formula, case, theory, remark, result
Si adatom on Mo(110) precovered with 10.7 O atoms per nm², 1.12 nm² cell, rev-vdW-DF2, this method missed its lab check on clean surfaces; the layer has a lower arrangement that the search missed, reaction energy of formation from gaseous SiH4 and gaseous H2 -0.46 eV; coverage-induced change in adsorption energy from the clean surface (positive if weaker) 0.70 eV
CCHCHCCCO/Rh(211), -, rev-vdW-DF2, this method missed its lab check, "E_form (ref. CH4(g), H2O(g), H2(g)) 6.66 eV"